| compound | system | functional | remark | result |
|---|---|---|---|---|
| ZnO (wurtzite), Mg content 50% of cation sites | (0001) film, in-plane biaxial strain -1%, a single quasi-random Zn$_{24}$Mg$_{24}$O$_{48}$ configuration | r2SCAN+rVV10 | not checked against measurements | thickness-extensional coupling factor squared, k_t² 11.9 % |
| amorphous form of Ga$_{2}$O$_{3}$ | O atom (bonded to 3 Ga; 3.81 Å from the defect) at interstitial H (charge -1; as a hydroxyl; nearest metals Ga at 2.4 Å, Ga at 2.4 Å, Ga at 2.5 Å, Ga at 2.8 Å and Ga at 3.2 Å) | LAK on r2SCAN geometries | such values missed their lab check; a learned potential made the glass; metals trap two of the electrons, and in HSE06 such forms are almost never as stable as charge +1; includes a lasting rearrangement of the glass | ¹⁷O quadrupolar coupling constant C_Q 5.55 MHz |
| electron-induced loss of a singly charged bromine cation from gas-phase SiHBr$_{2}$ leaving neutral SiHBr and 2 free electrons | - | PBE0-D3(BJ)//ωB97X-D3(BJ) | not checked against measurements | E$_{th}$ (thermochemical, 0 K) 14.60 eV |
| decomposition of surface-bound CH$_{3}$CH$_{2}$CH$_{2}$ to surface-bound CH$_{3}$CHCH$_{2}$ and hydrogen adatom on Ru(0001) | - | RPBE//rev-vdW-DF2 | not checked against measurements | surface reaction energy ΔE, each adsorbate in its own cell -0.39 eV |
| t-phase HfO$_{2}$ (space group P42/nmc) | on a (101) polar-phase template at -2% epitaxial strain, each phase in its own minimum-energy orientation | HSE06 on r2SCAN+rVV10 geometries | not checked against measurements | calculated E$_{gap}$ 6.35 eV |
| N on O's site in amorphous In-Ga-Zn oxide (In:Ga:Zn = 3:1:2) | mean over sites | DFT-r2SCAN | a learned potential made the glass; not checked against measurements, and a related check on crystals missed; the RPA puts such levels lower in energy | (+/−) defect level below the bottom of the conduction band 0.40 eV |
| cleavage of fluorine from surface-bound Al(CH$_{3}$)ClF, with Al(CH$_{3}$)Cl and F both staying adsorbed, on RuAl(100) terminated by aluminum | - | RPBE//rev-vdW-DF2 | this method puts whole depositions too far uphill | surface reaction energy ΔE, each adsorbate in its own cell 0.59 eV |
| gaseous Ru(allyl)Cl(CO)2⁻ | doublet, anion of: (allyl)dicarbonylchlororuthenium | ωB97X-D3(BJ) | - | charge on the Ru atom from Hirshfeld population analysis (HPA) 0.24 e; allyl ligand charge (Hirshfeld) -0.35 e; charge on the Cl atom from Hirshfeld population analysis (HPA) -0.47 e; minimum Hirshfeld fragment charge of one carbonyl ligand -0.24 e; highest net charge on an individual carbonyl ligand from Hirshfeld population analysis -0.19 e; integrated spin density on the Ru atom (Hirshfeld partitioning) 0.71 |